DFT results

Crystal, Case, Functional, Remark, Initial-state Ga 2p binding-energy shift from the perfect crystal (mean over 2 atoms 2.9 Å from the defect's centre) [eV], Initial-state Ga 2p binding-energy shift from the perfect crystal (mean over 2 atoms 3.1 Å from the defect's centre) [eV], Initial-state Ga 2p binding-energy shift from the perfect crystal (mean over 2 atoms 3.7 Å from the defect's centre) [eV]
β-gallium oxide, "S-Zn pair (S_O–Zn_Ga), charge -1, on the O site with 3 Ga at 1.84 to 1.94 Å and the Ga site with 4 O at 1.84 to 1.87 Å", DFT-r2SCAN, "such values missed their lab check, which had only other elements", -0.15, -0.44, -0.27